## monoclinic Ba2LaSbO6 (C2/m, #12), at the lattice parameters of Ba2LaBiO6
r2SCAN results
mean distance to the nearest neighbour: 2.229 Å
mean distance from the Sb site to its 6 nearest neighbours: 2.025 Å

## triclinic TeS (P1, #1), (001) plane strained biaxially by -3%, remaining dimensions unchanged
PBEsol results
mean distance to the nearest neighbour: 2.397 Å
shortest distance from Te to its first shell of neighbours: 2.531 Å
longest distance from Te to its first shell of neighbours: 2.577 Å

## tetragonal CaCd2Ag2 (I4/mmm, #139), at the lattice parameters of CaAu2Ag2
r2SCAN results
mean distance to the nearest neighbour: 2.856 Å
mean distance from the Cd site to its 9 nearest neighbours: 2.949 Å

## tetragonal MgZrCu (P4/nmm, #129), at the lattice parameters of MgZrAg
r2SCAN results
mean distance to the nearest neighbour: 2.860 Å
mean distance from the Cu site to its 12 nearest neighbours: 3.016 Å